DFT results

crystal & space group & case & theory & electronic DOS in a window of about ±0.4 eV centered on the Fermi energy [states/eV per atom] \\
\hline
tetragonal BaNb5O8 & P4/m, no. 83 & neutral vacancy on the Nb sublattice (5-fold site), 28-atom host supercell & r²SCAN+D3(BJ)-ATM & 0.214 \\
Al2AsSb & R-3m & - & DFT (PBEsol) & 0.359 \\